DFT results

When an O atom (bonded to 3 Al at 1.74 to 1.88 Å; 2.5 Å from the defect's centre; 2.0 Å into the amorphous Al2O3 from the interface) at an O vacancy (charge +2; 0.1 Å into the amorphous Al2O3 from the interface) in a stack of amorphous HfO2 on amorphous Al2O3 is calculated with HSE06 (remark: one small model of the interface; includes a wider rearrangement of the stack; atoms move off their sites; a lower structure may be missing), the ground-state IAO charge of O is -0.90 e. When an N atom (bonded to 2 C and Si) of intact adsorbed SiH3(NMe2) on Ru(0001) fully covered with fcc-site H (coverage 0.99 per nm²) is calculated with PBEsol ΔSCF on r2SCAN+rVV10 geometries (remark: its lab check passed, but had no case like this), the N 1s BE (vs. EF, one-point calibration to experiment) is 398.72 eV. When an ordered monolayer of the phosphonic acid C6H7O3P (R-PO(OH)2 → RPO3* + H2, R = phenyl) on clean silver (111) surface is calculated with optB88-vdW on rev-vdW-DF2 geometries (remark: not checked against measurements; a small difference, which magnifies errors), the differential reaction energy per molecule from 3.47 to 3.97 molecules/nm² (negative = favorable) is 1.5 eV and the differential reaction energy per molecule from 3.97 to 4.63 molecules/nm² (negative = favorable) is -0.2 eV. We ran HSE06 on a Ca–Ca defect pair (Ca_{Ga}–Ca_{Ga}) in GaN (charge -1, spin 1/2, about Cs symmetry, nucleus: Ca with 4 N at 2.20 to 2.24 Å, part of the defect, 2.24 Å from the atom with the most spin) (remark: the isotropic part lacks core polarization) and found that its Ca-43 hyperfine principal value with the smallest modulus is -11.6 MHz, its principal ⁴³Ca hyperfine coupling of middle magnitude is -11.8 MHz and its largest principal ⁴³Ca hyperfine interaction constant by absolute value is -29.3 MHz. When C bound to the N vacancy in TaN in P6̄2m (C next to 5 Ta, including the vacancy's formation, C taken from CH4 with release of H2, removed N referred to the pure element) is calculated with r2SCAN (remark: not checked against measurements), the solution energy without ZPE correction is 2.61 eV and the ZPE-corrected solution energy is 2.07 eV. We ran ωB97X-D3(BJ) on gaseous RhHCpF and found that its electric dipole moment is 5.95 D. When (Sr, Si)-codoped w-GaN with Sr on 25% and Si on 25% of cation sites (stress-free, one quasi-random Ga24Sr12Si12N48 cell) is calculated with PBEsol (remark: not checked against measurements), the static dielectric tensor component ε11 = ε22 at constant strain (3 ∥ c) is 13.39 and the clamped static relative permittivity along the c axis is 15.74. We ran B3LYP-D4/C-PCM on the HF₂⁻-driven Si-O bond-breaking step of Si(CH₃)₂-O within the low-k organosilicate model ring Si(CH₃)₂O(SiH₂O)₂, in water (3 further explicit waters, etchant at 1 mol/L, associative path) (remark: this method missed its lab check) and found that its G(top) − G(bottom) at 25 °C for the two points that set the ωB97M-V barrier is 89.8 kJ/mol.